Simulation summary

We ran r²SCAN+D4 on MgBeZn2Te4 [R3m] and found that its average volume per atom is 28.0 Å^3/atom.